DFT results

Within r2SCAN, WGe2 on InAs(110) is found to have an interface energy of 1.12 J/m^2.
Within r2SCAN, TaC on BeTe(110) is found to have an interface energy of 1.50 J/m^2.
the interface between TiAl and InAs(100) was studied in r2SCAN, where its interface energy equals 0.315 J/m^2.
Within r2SCAN, Sr on InGaP2(110) is found to have an interface energy of -1.90 J/m^2.